First-principles data

formula, space group, system, functional, remark, number of unpaired electrons (q = +2), number of unpaired electrons (q = +1), number of unpaired electrons (q = 0)
trigonal Sr2CaO3, "P-3m1, no. 164", "oxygen vacancy defect (Vac_O), site 2d at 1/3 2/3 0.85", r2SCAN with HSE06 band edges, further charges may be stable, 0.00, 1, 0.00